Calculated properties

Compound; Case; Theory; Remark; Reaction energy at infinite separation of the adsorbed species [eV]
CHCHCCHCCH* + O* -> CHCHCCHCC* + OH* on Ir (100); -; optB88-vdW//rev-vdW-DF2; not checked against measurements; 0.21
reaction Rh(C2H4)(acac)* → Rh(acac)* + C2H4* on Rh(100); acac: acetylacetonate; optB88-vdW//rev-vdW-DF2; this method puts whole depositions too far uphill; 0.19